Relaxed structures from a DFT study of C on Si's site next to vanadium (V, which isn't a vacancy) on Si's site in SiC (P63mc); 4H polytype, on the quasi-cubic site of Si and the quasi-cubic site of Si

They can include metastable forms, forms that only their symmetry keeps from distorting, and reference structures, such as a clean host or a free molecule. Many lattices were held, and may come from another functional. Learned potentials proposed many of the starting structures, and made any amorphous part.

A supercell with the defect (81 C, 78 Si and 1 V atoms, charge -1, net moment 2 μB), relaxed in HSE06:
160
Lattice="-6.1558 10.6622 0 7.6948 -2.6655 -10.0772 -12.3116 -5.3311 0" pbc="T T T"
Si 0.032 -5.342 -10.068
Si 1.565 -2.699 -10.074
Si -4.601 2.717 -10.074
C -3.092 5.336 -8.408
C -6.157 -5.337 -8.192
C -3.076 -5.327 -8.186
C -7.692 -2.664 -8.192
C -4.617 -2.668 -8.188
C -1.54 -2.662 -8.188
C 1.535 -2.662 -8.188
C 4.614 -2.662 -8.188
C -9.228 -0.001 -8.188
C -6.15 0.002 -8.189
C -3.079 -0.002 -8.188
C -0.001 0.003 -8.189
C 3.082 0.004 -8.185
C -10.77 2.669 -8.189
C -7.696 2.665 -8.185
C -4.619 2.665 -8.189
C -1.542 2.666 -8.192
C 1.544 2.666 -8.189
C -6.164 5.332 -8.183
C 0.004 5.336 -8.109
Si -4.617 -6.223 -7.561
Si -6.159 -3.56 -7.564
Si -3.076 -3.553 -7.554
Si -0.004 -3.552 -7.557
Si -7.695 -0.887 -7.56
Si -4.618 -0.888 -7.558
Si -1.54 -0.888 -7.555
Si 1.54 -0.886 -7.563
Si 4.615 -0.894 -7.559
Si -9.238 1.773 -7.561
Si -6.157 1.778 -7.557
Si -3.076 1.778 -7.563
Si 0.001 1.787 -7.567
Si 3.078 1.781 -7.558
Si -7.699 4.44 -7.555
Si 1.529 4.45 -7.561
Si -4.601 4.455 -7.613
Si -1.549 4.463 -7.618
Si -3.078 7.087 -7.615
Si -0.001 7.098 -7.561
C -7.695 -6.219 -5.659
C -9.231 -3.553 -5.658
C -6.161 -3.558 -5.669
C -3.078 -3.552 -5.658
C -10.765 -0.894 -5.656
C -7.692 -0.889 -5.66
C -4.62 -0.89 -5.664
C -1.541 -0.89 -5.656
C 1.539 -0.888 -5.668
C -12.311 1.788 -5.658
C -9.236 1.776 -5.661
C -6.158 1.775 -5.657
C -3.081 1.769 -5.666
C 0 1.782 -5.67
C -10.775 4.444 -5.663
C -7.7 4.443 -5.658
C -4.606 4.449 -5.7
C -1.565 4.443 -5.691
C -6.166 7.113 -5.658
C -3.078 7.09 -5.7
Si -4.623 -2.668 -5.051
Si -4.613 2.67 -5.053
Si -1.544 2.669 -5.053
Si -6.149 5.33 -5.055
Si -0.007 5.33 -5.067
Si -4.611 7.991 -5.056
Si -1.54 7.993 -5.051
Si -6.154 -5.329 -5.032
Si -10.77 -2.662 -5.038
Si -7.69 -2.664 -5.032
Si -1.546 -2.66 -5.009
Si -9.235 -0.001 -5.038
Si -6.155 -0.005 -5.029
Si -3.081 -0.006 -5.03
Si 0.001 0.006 -5.044
Si 3.078 0.001 -5.038
Si -10.775 2.667 -5.039
Si -7.698 2.666 -5.035
Si -9.242 5.334 -5.031
Si -3.078 5.329 -5.049
C -4.633 -2.671 -3.183
C -12.315 -0.006 -3.163
C 0.001 0.006 -3.164
C -13.85 2.665 -3.155
C -4.615 2.666 -3.159
C -1.54 2.658 -3.156
C -6.146 5.324 -3.17
C -3.076 5.33 -3.156
C -4.607 7.99 -3.171
C -9.235 -5.332 -3.147
C -10.768 -2.666 -3.148
C -7.687 -2.664 -3.134
C -9.231 0 -3.148
C -6.154 -0.012 -3.13
C -3.086 -0.012 -3.14
C -10.773 2.664 -3.15
C -7.697 2.665 -3.143
C -12.307 5.339 -3.134
C -9.252 5.335 -3.143
C -7.71 8 -3.098
Si -10.773 -4.441 -2.516
Si -7.697 -4.443 -2.512
Si -12.311 -1.782 -2.526
Si -9.227 -1.776 -2.517
Si -6.129 -1.799 -2.485
Si -3.147 -1.791 -2.469
Si -13.847 0.888 -2.527
Si -10.775 0.885 -2.526
Si -7.692 0.885 -2.515
Si -4.616 0.891 -2.513
Si -1.543 0.872 -2.523
Si -15.388 3.551 -2.52
Si -12.307 3.559 -2.522
Si -9.24 3.559 -2.514
Si -6.151 3.554 -2.52
Si -3.075 3.552 -2.525
Si -7.692 6.191 -2.514
Si -4.616 6.219 -2.527
Si -10.775 6.261 -2.489
Si -6.134 8.897 -2.514
C -7.683 6.081 -0.672
C -6.039 8.952 -0.672
C -10.761 -4.418 -0.621
C -6.023 -1.879 -0.551
C -12.309 -1.79 -0.625
C -9.202 -1.77 -0.621
C -1.562 0.841 -0.627
C -13.838 0.897 -0.627
C -10.774 0.881 -0.626
C -7.683 0.871 -0.621
C -4.627 0.907 -0.619
C -6.14 3.537 -0.624
C -15.363 3.552 -0.623
C -12.286 3.587 -0.624
C -9.257 3.561 -0.621
C -3.069 3.552 -0.627
C -13.857 6.219 -0.617
C -4.609 6.216 -0.629
C -10.783 6.429 -0.558
C -9.559 8.83 -0.589
V -7.758 8.002 -0.082
Si -10.755 -2.66 -0.002
Si -3.137 -0.054 0
Si -12.312 -0.009 -0.004
Si -9.228 0.001 -0.002
Si -1.546 2.636 -0.007
Si -16.921 2.673 -0.01
Si -13.831 2.681 -0.004
Si -10.774 2.663 -0.002
Si -7.692 2.669 -0.004
Si -4.613 2.665 0.001
Si -18.451 5.324 -0.01
Si -15.391 5.329 -0.002
Si -6.154 5.318 -0.007
Si -3.073 5.334 -0.008
Si -9.246 5.37 -0.002
C -10.819 8.016 -0.011
